YBi₁₅O₂₄ (yttrium bismuth oxide) (space group Pm), (011) facet, outermost layer 2 O, subsurface O and 2 O, from the bulk band edges | HSE06 | electron affinity (EA) 3.6 eV
W3Se4S2 (space group P-6m2), (0001) surface, ending in Se over W, Se and S, from the bulk band edges | HSE06 | electron affinity (EA) 4.3 eV
F₄Te (space group P2₁2₁2₁), (100) facet, outermost layer F, subsurface F and TeF, from the bulk band edges | r2SCAN+rVV10 | electron affinity (EA) 3.2 eV
BiSiTe₃ (space group R-3), (0001) facet, outermost layer 3 Te, subsurface Si, from the bulk band edges | HSE06 | electron affinity (EA) 3.9 eV
AgAl5S8 (space group F-43m), (100) surface, ending in half a plane of Ag over 2 S, from the bulk band edges | r2SCAN | electron affinity (EA) 3.6 eV
Ba₅Bi₃O (barium bismuth oxide) (space group I4/mcm), (001) facet, outermost layer 0.5 Ba (out of 2 Ba), subsurface BaBi₂, from the bulk band edges | r2SCAN+rVV10 | electron affinity (EA) 1.8 eV
chalcopyrite GeMgP₂, (101) facet, outermost layer half a plane of P, subsurface Mg, from the bulk band edges | r2SCAN | electron affinity (EA) 3.2 eV
CdSeTe₄Zn₄ (space group Imm2), (152) facet, outermost layer CdSe, subsurface Zn₄Te₄, from the bulk band edges | r2SCAN+rVV10 | electron affinity (EA) 3.9 eV